| compound | symmetry | functional | result | experiment |
|---|---|---|---|---|
| RbHg₂FeF₈ | P1̄ | r²SCAN+U | ΔE_hull 72 meV/atom; density 5.90 g/cm3; ΔEf with SOC -2.153 eV atom⁻¹ | - |
| Eu(HF2)2 | Fddd | r2SCAN | main component Vzz of the EFG tensor at Eu 3.94 ×10²¹ V/m²; asymmetry parameter η of the Eu EFG tensor 0.07; magnitude of CQ(Eu) 86.0 MHz; position of the highest-frequency peak in the europium NQR spectrum 25.8 MHz; main component Vzz of the EFG tensor at H 0.88 ×10²¹ V/m²; asymmetry parameter η of the H EFG tensor 0.00 | - |
| Sr₁₂Cu₅In | Immm | r2SCAN | Bader partial charge averaged over Cu sites -1.62 e; Bader partial charge averaged over In sites -2.72 e | - |
| SrAt₂·2H₂O | C2/c | r²SCAN shifted to the HSE06 gap with spin–orbit coupling | principal refractive index at 589 nm (axis close to the bc-plane normal) 2.17; refractive index n for 589 nm light polarised at 4° to the c axis 2.20; refractive index at 589 nm for light polarized along b 2.22 | - |
| YRhIrGa2 | I-4m2 | r2SCAN | interband contribution to ε2 at 0.5 eV 37; interband contribution to ε2 at 0.75 eV 19; interband contribution to ε2 at 1 eV 21; interband contribution to ε2 at 1.25 eV 22; interband contribution to ε2 at 1.5 eV 21; interband contribution to ε2 at 2 eV 17 | - |
| Nb₁₂PdAl₃ | Pmmm | r2SCAN | interband contribution to ε2 at 0.5 eV 145; interband contribution to ε2 at 0.75 eV 75; interband contribution to ε2 at 1 eV 51; interband contribution to ε2 at 1.25 eV 42; interband contribution to ε2 at 1.5 eV 37; interband contribution to ε2 at 2 eV 29 | - |
| CrV₂O₆ | Pc | r²SCAN+U | B/G 2.27; longitudinal sound velocity 7.68 km s⁻¹; shear-wave speed cs 4.05 km s⁻¹; Debye velocity 4.53 km s⁻¹; T_Debye 627 K; κ_min 1.9 W/(m K) | - |
| NbVS₅ | P2₁/m | r²SCAN+rVV10 | shear modulus G 29.4 GPa; Young's modulus E 70.9 GPa; Poisson coefficient 0.20; density 3.82 g/cm3; bulk modulus B 34.3 GPa; universal anisotropy index A^U 2.0 | - |
| Y₂CuAu₃Si₄ | P4̄m2 | r2SCAN | mean imaginary part of the interband dielectric function from 800 to 2500 nm 20 | - |
| CeCrOS2 | C2/m | r2SCAN | optical absorption per unit volume of a small spherical particle in water between 400 and 700 nm 6.6 μm²/μm³; optical absorption per unit volume of a small spherical particle in water between 700 and 1350 nm 1.3 μm²/μm³ | - |
| Eu(OH)At | Pnma | r2SCAN | ΔHf -1.88 eV atom⁻¹ | - |
| strontium tin oxide | P2₁/c | r2SCAN | non-SOC r2SCAN band gap 3.21 eV | SrSnO3 (orthorhombic perovskite, Pnma): band gap 4.27 eV (indirect) |
| CsLuNb₆Cl₁₈ | P3̄1c | r²SCAN shifted to the HSE06 gap | refractive index extrapolated to infinite wavelength 2.49; ε_inf 6.20; index of refraction at 589 nm 1.97; static electronic birefringence 0.041; refractive-index anisotropy at 589 nm 0.009; direct absorption onset at α = 1 μm⁻¹ 1.46 eV | - |
| Hf₅Ga₃ | P6₃/mcm | r2SCAN | unscreened plasma energy of the conduction electrons 2.52 eV; smallest eigenvalue of the unscreened plasma frequency tensor 2.13 eV; lowest plasmon energy 16.37 eV; solar-weighted absorptance of an optically thick sample 46 %; VLT (10 nm film) 19 %; width of the hyperbolic frequency range 0.00 eV | - |
| YMgPd₅As₂ | P4/mmm | r2SCAN | first-neighbor distance r(As–As) 2.43 angstrom; closest Pd–As contact distance 2.44 angstrom; closest Mg–Pd contact distance 2.80 angstrom; first-neighbor distance r(Pd–Pd) 2.80 angstrom; closest Y–As contact distance 3.20 angstrom | - |
| MgZrPd₂Zn₂ | P3̄m1 | r2SCAN | width of the hyperbolic frequency range 0.00 eV; mean imaginary part of the interband dielectric function from 800 to 2500 nm 34 | - |
| Ba2MgP2 | Ibam | r²SCAN+rVV10 | number of electrons in occupied 5p states per Ba atom 6.0; VBM-referenced center of mass of the occupied Ba 5p partial DOS -13.29 eV; number of electrons in occupied 3p states per P atom 5.0; VBM-referenced center of mass of the occupied P 3p partial DOS -1.43 eV | - |
| Hf₃Zn | Pm3̄m | r2SCAN | interband contribution to ε2 at 0.5 eV 79; interband contribution to ε2 at 0.75 eV 43; interband contribution to ε2 at 1 eV 49; interband contribution to ε2 at 1.25 eV 43; interband contribution to ε2 at 1.5 eV 37; interband contribution to ε2 at 2 eV 24 | - |
| Ca2PdSi | Amm2 | r2SCAN | optical absorption per unit volume of a small spherical particle in water between 400 and 700 nm 25 μm²/μm³; optical absorption per unit volume of a small spherical particle in water between 700 and 1350 nm 4.8 μm²/μm³ | - |
| Ag₂PbCl₄ | C2/m | r²SCAN+rVV10 | number of electrons in occupied 4d states per Ag atom 9.9; VBM-referenced center of mass of the occupied Ag 4d partial DOS -1.97 eV; number of electrons in occupied 6s states per Pb atom 2.0; VBM-referenced center of mass of the occupied Pb 6s partial DOS -6.31 eV; number of electrons in occupied 6p states per Pb atom 1.2; number of electrons in occupied 3p states per Cl atom 5.5 | - |
| Mg5Ni | C2/m | r2SCAN | worst-axis resistivity scaling figure of merit ρ0 × λ 15.0 ×10⁻¹⁶ Ω m² | - |
| Cr₂UVO₈ | Cmmm | r²SCAN+U | ΔE_hull 66 meV/atom; density 6.58 g/cm3 | - |
| AlCrSe3 | Pnma | r2SCAN | average spin moment per Cr atom including induced moments 3 μ_B | - |
| HoRhIn | P6̄2m | r2SCAN | shear modulus G 31.2 GPa; Young's modulus E 85.6 GPa; Poisson coefficient 0.37; density 10.2 g/cm3; bulk modulus B 109 GPa; universal anisotropy index A^U 0.59 | - |